Simulation summary

formula & space group & system & method & volume [Å³ per atom] \\
\hline
AuAlPt2F12 & P-1 & - & optB88-vdW & 13.0 \\
Mg$_4$Pd & Ccce & - & PET-OMat-S (machine-learned potential) & 22.4 \\
ordered AgCl$_{0.5}$Br$_{0.5}$ & R$\bar{3}$m & (0001) in-plane biaxial strain of -1.5% & revPBE+D3(BJ) & 22.1 \\
ordered In$_{0.375}$Ga$_{0.5}$Al$_{0.125}$Se & P3m1 & +2% strain applied along the [1$\bar{1}$00] axis & PBE+D3(BJ) & 26.5 \\